At the r²SCAN on r²SCAN+rVV10 geometries level, a Mo atom (in Cl3Mo; bonded to 3 Cl, and to 3 Mo of the surface) of the adsorbed product of the step MoCl4* → MoCl3* + Cl* (earlier: MoCl5 dissociates at its bond to Cl) on clean Mo(110) (θ = 0.89 nm⁻²) (remark: the product may have lower forms) shows a ground-state Bader charge of Mo of 0.60 e, a net Bader charge of the core-ionized molybdenum atom, core-hole charge included of 0.27 e and a number of electrons gained by the adsorbate on core-hole formation from Bader analysis, which overestimates the charge transfer of 1.24.